First-principles data

| Compound | Symmetry | System | Functional | Remark | Result |
|---|---|---|---|---|---|
| amorphous InGaZnO4 | - | O atom (bonded to 1 In, 1 Ga and 1 Zn; 1.90 Å from the defect) at interstitial H (charge -1; as a hydroxyl; nearest metals Ga at 2.3 Å, Ga at 2.4 Å, Zn at 2.4 Å, In at 2.6 Å and Zn at 2.7 Å) | r2SCAN | such values missed their lab check; a learned potential made the glass; it may ionize in a larger cell; metals trap two of the electrons, and in HSE06 such forms are almost never as stable as charge +1; includes a lasting rearrangement of the glass | quadrupole coupling C_Q of ¹⁷O 4.48 MHz; field-gradient asymmetry η 0.24 |
| Cr(CO)6 adsorbed on bare Co(0001) | - | coverage 1.19 per nm², intact | r²SCAN+rVV10 | - | shortest bond from adsorbate Cr to surface Co 2.54 Å; shortest bond from adsorbate C to surface Co 1.87 Å; shortest bond from adsorbate O to surface Co 2.10 Å; largest change in Cr-C bond length on adsorption 0.283 Å; largest change in C-O bond length on adsorption 0.087 Å |
| Fe at the coincidence interface of Cu(111) with β-Si3N4(0001) | - | one solute atom per 0.50 nm², matched at 9:1 surface cells, rotated by 0°, Si3N4 strained by -0.3% and -0.3% | r2SCAN | not checked against measurements; an idealized interface, with no sites tried inside the Si3N4 | segregation energy from a substitutional site in bulk Cu (negative if bound) (most stable site) -0.52 eV |
| α-quartz SiO2 | P3221 | interstitial K, in its lowest form at each charge | DD-r²SCAN | depends on the cell's size; not checked against measurements | lowest principal value of the elastic dipole (positive if it expands the crystal) (charge +1, Fermi level at the valence band top) 4.7 eV; middle principal value of the elastic dipole (positive if it expands the crystal) (charge +1, Fermi level at the valence band top) 4.9 eV; highest principal value of the elastic dipole (positive if it expands the crystal) (charge +1, Fermi level at the valence band top) 11.5 eV |
| thermal ALD cycle Ir(acac)(CO)2 / purge / O3 / purge for Ir on Ir(211) | - | doses: 10 Pa for 2 s then 100 Pa for 10 s, with 5 s purges, acac: acetylacetonate | a mean-field microkinetic model on RPBE//rev-vdW-DF2 (worse than guessing on published processes) | this model missed its lab check; every site acts as a step edge in the model; the precursor already loosens a ligand as it lands; the model has no sink for the precursor's carbon, so any that stays limits growth; etching, with solid C favoured; that may be false, as this functional puts deposition too far uphill; etching may be this functional's error | net Ir growth per cycle (100 °C) -6.6e+06 atoms/nm² |
| diamond cubic Si | Fd-3m | B on Si's site next to interstitial O, charge -1, C1 but nearly Cs symmetry | HSE06 at r²SCAN's lattice | - | mean distance from O to 2 Si neighbours (for the defect's O, 64-site cell, one k-point) 1.608 Å; mean distance from B to 4 Si neighbours (for the defect's B, 64-site cell, one k-point) 2.067 Å |
| gaseous TiCl2(OAc) | - | name: (acetato)dichlorotitanium | ωB97M-V//ωB97X-D3(BJ) | not checked against measurements | adiabatic ionization energy 8.12 eV |
| C2H5* → C2H4* + H* on Ru(0001) | - | - | optB88-vdW//rev-vdW-DF2 | the same calculation in rev-vdW-DF2 missed its lab check | activation barrier from the adsorbed reactant 0.33 eV |
| the reaction C2H2* → 2 CH* on Rh(111) precovered with 15.9 Si per nm² | - | 1.01 nm² cell | harmonic transition-state theory on rev-vdW-DF2 | this method missed its lab check on clean surfaces' barriers | log10 of the forward rate constant in s⁻¹ (200 °C) 2.7; log10 of the forward rate constant in s⁻¹ (300 °C) 4.5; log10 of the forward rate constant in s⁻¹ (400 °C) 5.8; log10 of the backward rate constant in s⁻¹ (300 °C, per site at unit coverages) 1.0; log10 of the reaction probability per collision from the gas (300 °C) 0.0 |
| amorphous Al2O3 with 7.2 F per nm² | - | surface F atom (bonded to 2 Al; 0.1 Å above the adsorbate-free surface's top heavy atom) beside intact adsorbed BCl3, coverage 0.90 per nm² | r²SCAN on r²SCAN+rVV10 geometries | one small patch, and a learned potential made the glass; the surface is metastable, as it has a lower form; partly dissociated, with a bond stretched by over 18%; at best metastable, as a reacted form is lower; a bond of the surface opens | Bader charge of F (ground state) -0.87 e; Bader charge of F (with the core hole, counting its charge) -0.04 e |
| phosphorus-substituted Al0.67Sc0.33N in the wurtzite structure at an anion-site concentration of 8.33% | - | stress-free, one quasi-random Al32Sc16P4N44 cell, single domain | PBEsol | not checked against measurements | piezoelectric constant e33 1.98 C/m²; piezoelectric constant e31 -0.63 C/m²; piezoelectric constant e15 -0.24 C/m²; piezoelectric constant e31,f of a clamped film -1.65 C/m² |
| zinc-blende Ge0.5Si0.5 | F-43m, #216 | Ge-site Ta | DD-RSH-CAM | spin-orbit coupling matters here, and is left out; less sure for a partly filled d or f shell; a charge may not be stable | transition level above valence band (+1/0) 0.11 eV; transition level below conduction band (+1/0) 0.89 eV |
| cluster of 2 Cu atoms on the bare TiC(100) surface | - | lowest form found, unreacted with the surface | r²SCAN+rVV10 | this method missed its lab check | binding energy per atom against isolated adatoms (positive if bound) 0.38 eV; energy to detach one atom as an isolated adatom 0.76 eV; energy per atom relative to the bulk metal 1.14 eV; binding energy per atom against free atoms (positive if bound) 3.00 eV |
| reaction Mo(PhEt)2(g) + 8 N2H4(g) → Mo(s) + 16 HCN(g) + 18 H2(g) | - | PhEt: ethylbenzene | optB88-vdW//rev-vdW-DF2 | this method missed its lab check, putting depositions too far uphill | electronic reaction energy 18.22 eV; reaction free energy with each gas at 1 bar (200 °C) -3.75 eV; reaction free energy with each gas at 1 bar (300 °C) -7.29 eV; reaction free energy with each gas at 1 bar (400 °C) -10.87 eV |
| XeF2 adsorbed on hydroxylated monoclinic HfO2(-111), with 2.3 terminal OH and 2.3 bridging OH per nm² | - | coverage 0.76 per nm², intact | rev-vdW-DF2//r²SCAN+rVV10 | not checked against measurements; at best metastable, as a reacted form is lower in r2SCAN+rVV10 | adsorption energy (negative if bound) -0.85 eV |
| amorphous phase of In-Ga-Zn-O with 4:1:1 cation stoichiometry | - | O atom (neighbours In at 2.13 Å (which has 5 O), In at 2.22 Å (5 O), In at 2.29 Å (5 O), In at 2.32 Å (5 O); 2.49 Å from the defect) at an O vacancy (charge +1; the missing O was bonded to 2 In and 1 Ga; nearest metals In at 1.9 Å, In at 2.0 Å, Ga at 2.8 Å, In at 3.2 Å and In at 4.0 Å) | LAK on r²SCAN geometries | a learned potential made the glass; it may ionize in a larger cell; this form is never the stable one in HSE06 | net s spin on the atom (in its PAW sphere) 0.007 electrons; net p spin on the atom (in its PAW sphere) 0.038 electrons |
| AlN with 4.17% cation-site B doping in the layered-hexagonal (h-BN-type) phase, layers held planar | - | clamped to the wurtzite phase's (0001) plane at +3% biaxial strain, one quasi-random Al46B2N48 cell | r2SCAN | not checked against measurements | lattice constant a 3.179 Å; lattice constant c 4.320 Å |
| TiN(111) + 1 ML O (next-layer N sites) + 1/3 ML H (on O) | - | MoCl5 adsorbed on a full inhibitor layer of trimethoxy(propyl)silane (bound by Si(nPr)(OMe)3 + H* → SiC5H13O2* + CH4O; 1.8 per nm²), 1.62 nm² cell | optB88-vdW//r²SCAN+rVV10 | not checked against measurements; the adsorbed precursor is ionized, so this holds only at about one per cell | molecular adsorption energy (negative if bound) -1.84 eV |
| Si-terminated RhSi(011) surface (MnP type, axes b < a < c) with adsorbed N atoms | - | 1.58 nm² cell | RPBE//rev-vdW-DF2 | not checked against measurements; the surface itself rearranges; at best metastable in rev-vdW-DF2; lies above a mixture of thinner and denser layers in rev-vdW-DF2 | mean formation energy per adsorbate (7.6 per nm², against N2(g)) 0.96 eV |
| aqueous cleavage of the Ge-Ge bond of GeH3-GeH3 (a cluster model of germanium) by OH⁻ | - | 3 further explicit waters, etchant at 1 mol/L, direct path with no adduct | ωB97M-V/C-PCM//B3LYP-D4 | this method missed its lab check; the change with temperature is unreliable; ωB97M-V's barriers for Ge and SiGe are far above those from measured etch rates | log10 of the Eyring rate per bond in s⁻¹ (80 °C, 1 mol/L of etchant) -2.2 |
| amorphous phase of In-Ga-Zn-O with 1:1:2 cation stoichiometry | - | Zn atom (neighbours O at 1.89, 1.94 and 2.02 Å; nearest metal In at 3.04 Å; 1.84 Å from the defect) at an O vacancy (charge +1; the missing O was bonded to 2 In and 2 Zn; nearest metals Zn at 1.8 Å, In at 2.2 Å, In at 2.5 Å, Zn at 2.6 Å and Ga at 3.3 Å) | r2SCAN | not checked against measurements; a learned potential made the glass; the isotropic part lacks core polarization; this form is never the stable one in HSE06 | isotropic ⁶⁷Zn hyperfine coupling 132 MHz; principal ⁶⁷Zn hyperfine value (smallest in size) 122 MHz; principal ⁶⁷Zn hyperfine value (middle in size) 127 MHz; principal ⁶⁷Zn hyperfine value (largest in size) 146 MHz |
| amorphous In-Ga-Zn oxide (In:Ga:Zn = 3:1:2) | - | O atom (bonded to 1 In, 1 Ga and 1 Zn; 3.77 Å from the defect) at interstitial H (charge +1; as a hydroxyl; nearest metals In at 2.6 Å, In at 2.7 Å, In at 2.8 Å, Ga at 2.8 Å and In at 2.9 Å) | HSE06 on r²SCAN geometries | such values missed their lab check; a learned potential made the glass | quadrupole coupling C_Q of ¹⁷O 4.67 MHz |
| gas-phase dissociative electron attachment e⁻ + c-C4H2F4 → C4H2F3 (SMILES F[C]1C=CC1(F)F) + F⁻ | - | parent molecule: 3,3,4,4-tetrafluorocyclobutene | PBE0-D3(BJ)//ωB97X-D3(BJ) | not checked against measurements | thermochemical threshold energy at 0 K 1.48 eV |
| polar Pca2₁ Hf0.5Zr0.5O2 containing Ca on 3.12% of cation sites together with compensating O-site vacancies on 1.56% of O sites | - | (111) film at -3% biaxial strain, one quasi-random Zr16Hf15CaO63 cell, uniform polarization reversal with the polar and spacer layers swapping roles | r²SCAN+rVV10 | - | volume per cation site (at the transition state) 33.08 Å³; calculated band gap (at the transition state) 4.09 eV |